DFT results

We ran BEEF-vdW on rev-vdW-DF2 geometries on an ordered monolayer of the amine C8H19N (R-NH2 → RNH2*, R = octyl) on unfunctionalized TiN(100) (4.48 molecules/nm², 2 per cell) (remark: not checked against measurements) and found that its ΔE_rxn per molecule (vs uncoated surface + gas, negative if favourable) is -1.02 eV and its work function of the bare surface is 3.14 eV.

When tetragonal (P42/nmc) ZrO2 with Ga on 12.5% of the cation sites and compensating vacancies on 3.12% of the O sites (clamped to the polar phase's (111) plane at -2% biaxial strain, in its own lowest orientation, one quasi-random Zr28Ga4O62 cell) is calculated with r2SCAN+rVV10 (remark: the tetragonal cell is distorted, and is tetragonal only on average), the average Bader charge per Ga atom is 1.97 e, the average Bader charge per Zr atom is 2.69 e and the average Bader charge per O atom is -1.34 e.

When a vacancy of Se in free-standing monolayer 1T-PtSe2 is calculated with r2SCAN+rVV10, the most stable charge state for EF at midgap is 0.00 e.

When the band of the bend of OH bonded to two Hf (the 3rd highest in wavenumber of 3 such; one mode per cell) at the reacting site after the step O-H* + MoO2Cl2 → O-MoO2Cl* + HCl on OH-covered monoclinic HfO2(-111) (2.3 terminal OH nm⁻², 2.3 bridging OH nm⁻²) (cell area 1.3 nm²) is calculated with r2SCAN+rVV10 (remark: not checked against measurements; the product may have lower forms), the IR intensity per cell with the field normal to the surface is 13 km/mol.

We ran DFT (PBEsol) on Pca2₁ ZrO2 with Gd on 6.25% and Ta on 6.25% of the cation sites (stress-free, one Zr28Gd2Ta2O64 SQS, monodomain, 1 = long axis, 3 = polarization direction with fluorite as the nonpolar reference) (remark: not checked against measurements) and found that its stiffness matrix element C44 is 79 GPa, its stiffness matrix element C55 is 81 GPa and its stiffness matrix element C66 is 117 GPa.

When GaAs (F-43m) with Si on 1.56% of the As sites (3.4×10²⁰ cm⁻³) (periodic array of neutral dopants, at the undoped r2SCAN lattice, site symmetry -43m) is calculated with r2SCAN meta-GGA (remark: not checked against measurements), the average first-shell distance around silicon is 2.378 Å, the displacement of the Si atom from its ideal lattice site is 0.00 Å and the average distance from the original host atom to its nearest neighbors before substitution is 2.454 Å.

When the gas-phase reaction GeH3(NHMe) → GeH3 + NHMe is calculated with a collision-limit estimate on r2SCAN-D4//PBE0-D3(BJ) (remark: not checked against measurements), the common logarithm of an upper bound on the high-pressure-limit rate constant in s⁻¹ at 200 °C is -14.1, the common logarithm of an upper bound on the high-pressure-limit rate constant in s⁻¹ at 300 °C is -8.5 and the common logarithm of an upper bound on the high-pressure-limit rate constant in s⁻¹ at 400 °C is -4.5.

When a 3-atom Ag cluster on the bare GaAs(110) surface (most stable cluster geometry obtained, surface reaction not included) is calculated with r2SCAN+rVV10 (remark: this method missed its lab check; the program warned about an electronic state), the per-atom dissociation energy of the supported cluster into isolated adatoms is 0.44 eV, the reaction energy for cluster(N) → cluster(N−1) + isolated adatom, all adsorbed is 0.39 eV, the formation energy per atom relative to the bulk metal is 0.86 eV and the E_bind per atom, free-atom reference (positive = stable) is 2.31 eV.

When wurtzite AlN with In on 8.33% of the cation sites, with the dopants filling whole columns along c (stress-free, Al44In4N48 cell, uniform polarization reversal through the layered hexagonal structure) is calculated with DFT-LDA (remark: not checked against measurements), the ferroelectric switching barrier is 255.7 meV per formula unit, the reaction energy of polarization switching, E_final − E_initial, without dopant rearrangement is 0.0 meV per formula unit and the ferroelectric polarization Ps along c, half of the total reversal 2P_s is 134.0 μC/cm2.

When the etch step *WF4 + *F → WF5(g) (the W is an adatom, and takes F from the terrace) on F-covered W(110) (0.9 F atoms per nm² on the terrace) (1.13 nm² surface cell) is calculated with RPBE//r2SCAN+rVV10 (remark: not checked against measurements), the ΔE_rxn before desorption of the products is 0.63 eV and the E_rxn to the adsorbed product (lowest-energy configuration found) is 0.56 eV.

When gaseous TeMe2⁻ (doublet, anion of: dimethyltellurium) is calculated with ωB97X-D3(BJ) (remark: the ion is at best metastable), the shortest centre–ligand Te–C bond distance is 2.157 Å, the maximum centre-to-ligand Te–C distance is 2.621 Å and the θ(C–Te–C) is 79 deg.

We ran HSE06 hybrid DFT on a Li dopant on a Zn site in ZnSe (remark: not checked against measurements) and found that its upper limit of the stable charge-state range is 0.00 e and its lowest stable net charge is -1 e.